compound	space group	system	method	result
ordered In1.75Ga0.25O3	C2/c	-	HSE06 with spin-orbit coupling where it matters, at 300 K	m*_DOS,e (HSE06) 0.23 m0
Al2Se2S	Imm2	-	r2SCAN+rVV10	E_f -1.06 eV atom⁻¹
3R-CuCrO2	-	-	r2SCAN+U	shear modulus 57 GPa; modulus of elasticity 155 GPa
CdGeN2	Pna2_1	-	r²SCAN	mass density 6.74 g/cm³; E_hull (compound itself excluded from the hull) -7 meV per atom; atomization energy per atom 3.74 eV atom⁻¹
Sc5AsTe5	Cm	-	r²SCAN	magnetic moment per atom 0.00 μB per atom
D022 HfAl3(213) surface	-	-	r²SCAN	work function 4.00 eV
Mg2SnN(0001) surface	P6_3/mmc	-	RPBE	RPBE-calculated hydrogen adsorption energy ΔE_H* -0.29 eV
Lu2Si2O7	P4_32_12	-	r2SCAN+U, at the ground state's structure	estimated depth of the Ce³⁺ 5d level below the conduction band edge 0.81 eV
ErBiTe3	R3m	(11-20) surface	the study of adsorption in HSE06 (starting from r2SCAN+rVV10's structures)	HSE06 adsorption energy of CO -0.57 eV
SrNd2O4	Pnma	-	r²SCAN	hydrogenic donor ionization energy ED 37.7 meV; donor Bohr radius 7.6 Å; static dielectric constant for point-charge screening 24.9
MgZrN2(001) surface	I4_1/amd	-	r²SCAN	semilocal EA 3.36 eV; semi-local DFT ionization potential (IP) 4.37 eV
Ba3YMg4	P4/mmm	-	r²SCAN	compression modulus 21 GPa
HfTeO5	C2/c	-	r²SCAN	conduction-band density of states effective mass 0.63 m0; m*_DOS,h 2.26 m0; minimum interband spacing to the next-higher band over near-edge electron states 1.93 eV; lightest principal electron mass 0.35 m0; electron effective mass in the heaviest direction 1.18 m0; splitting between the spin-up and spin-down conduction band minima 0.00 eV
Ga2SnO4	P-62c	-	HSE	E_f -1.48 eV atom⁻¹
orthorhombic Ca2Ge	-	-	r2SCANh	computed bandgap energy 0.97 eV
Mg2CdS3	Cmc2_1	-	DD-RSH-CAM with spin-orbit coupling	computed DD-RSH-CAM minimum direct gap minus fundamental gap 0.00 eV